Calculated properties

Cs2LiScI6 (space group Fm-3m) by r2SCAN+rVV10 -> shear modulus μ 11 GPa, Young's modulus E 27 GPa